CsRbLa2O4 (P-6m2), +3% biaxial strain in the (0001) plane
functional: r2SCAN meta-GGA
E(ε) − E(0): 21.18 meV atom⁻¹
mean in-plane stress (negative in compression): 5.320 GPa

TiSnTaSe$_{6}$ (titanium tin tantalum selenide) (P3m1), biaxially strained by +2% in the (10$\bar{1}$0) plane
functional: rVV10
lowest optical-branch frequency at the BZ center (negative for an imaginary mode): 15.44 cm^-1

As2O3 (P-421c)
functional: r²SCAN+SOC
calculated E$_{g}$^dir: 3.518 eV
measured: As2O3 (monoclinic, P21/c): band gap 4.0 eV

intermetallic Hf$_{3}$Fe$_{2}$Ni (P4/mmm), under uniaxial strain of +1% in the [100] direction
functional: HSE06 hybrid DFT
volume per atom: 16 Å³ per atom